formula & space group & theory & volume [Å³/atom] \\
\hline
chalcopyrite ZnSnSb$_2$ & - & HSE06 hybrid DFT & 31.7 \\
CaYSe$_2$ & P4/mmm & HSE06 hybrid DFT & 24.5 \\